Simulation summary

* Au3In3Sn2, (110)-oriented slab, film thickness ca. 10 Å, Miller indices {110} in the underlying tetragonal lattice, Ag substitution at the outermost In positions: hybrid DFT (HSE06) density of states within about 0.2 eV of the Fermi level 0.273 states/eV per atom
* Ba2LaRuO6 (P-1, #2), substitutional zirconium impurity at the lanthanum site, on 1 of 4 sublattice sites: PET-OMat-S+D3(BJ) (machine-learned potential) (remark: not the ground state) substitution energy -1.1 eV
* Ba2Se3S (P1), Bi substituting for Se (site 2 of 3), 1 in 18: DFT (r2SCAN) mean distance from the doped site to its 2 nearest neighbours 2.635 Å
* RbCN5O2 (P1, #1), substitutional strontium impurity at the rubidium site, on 1 of 4 sublattice sites: DFT (r2SCAN) net spin moment of the cell 1 μB, largest spin moment on one atom 0.196 μB